Computed values

ZrSi2O6 (space group C222, #21) by DFT (PBE) => density 2.561 g/cm³, mean distance to the nearest neighbour 1.674 Å, lattice constant a 5.232 Å, lattice constant b 9.969 Å, lattice constant c 6.051 Å, mean distance from the Zr site to its 4 nearest neighbours 1.951 Å
In4Se3S (space group P-3m1, #164), P-3m1 order with 17% unlike pairs by PBE+D3(BJ) => density 5.317 g/cm³, mean distance to the nearest neighbour 2.623 Å, lattice constant a 3.983 Å, lattice constant c 33.11 Å